DFT results

Task: estimate the LDA on r2SCAN+rVV10 geometries result for a freestanding HfO<sub>2</sub> membrane with (001) faces and 6 cation layers, derived from the polar oIII polymorph (Pca2_1) (polar c axis, 1×2 supercell, 1 F⁻ adsorbed on the positive surface and as many O replaced by F on the negative surface per 52 Å² cell) (remark: not checked against measurements).
Answer: energy of the uncleaved crystal above the bulk monoclinic phase (space group P21/c) 48.6 meV per cation and ΔE<sub>vac</sub> (P+ surface minus P− surface) -0.25 eV

Q: What does r2SCAN on r2SCAN+rVV10 geometries give for a freestanding ZrO<sub>2</sub> membrane with (001) faces and 4 cation layers, derived from the polar oIII polymorph (Pca2_1) ([001] polar axis, adsorbate-free, equilibrium in-plane lattice, areas and face polarity taken before relaxation) (remark: not checked against measurements)?
A: The energy of the uncleaved crystal above the bulk monoclinic phase (space group P21/c) is 50.0 meV per cation.

Q: What does HSE06 on r2SCAN+rVV10 geometries give for a free-standing (101) film of 5 cation layers cut from polar orthorhombic (Pca21) Hf0.5Zr0.5O2 (polar axis c, Hf and Zr in alternate planes, bare) (remark: not checked against measurements)?
A: The energy of the uncleaved crystal above the bulk monoclinic phase (space group P21/c) is 66.5 meV per cation.